DFT results

When SrCu₄As₂ (space group R-3m) is calculated with RPBE (remark: +0.49 eV and −0.43 eV on other faces), the ΔE_H* − ΔE_O* (RPBE) is -0.28 eV.
When LaPd4As2 (space group P42/mnm) is calculated with RPBE (remark: +0.25 eV on another face), the ΔE_H* − ΔE_O* (RPBE) is -0.26 eV.